Mg$_4$Zr$_5$ (100) (I4/mmm) (14.1 Å film) was studied in DFT-HSE06, where its DOS within ~0.2 eV of E$_F$ equals 0.818 states/eV per atom.